We ran DFT (PBEsol) on ScAlO3 in R3c (on the lattice of GaAlO3) and found that its calculated band gap is 4.9 eV. We ran SCAN on GeSi5N8 in Pm (-1.5% biaxial strain in the (001) plane) and found that its calculated band gap is 4.8 eV.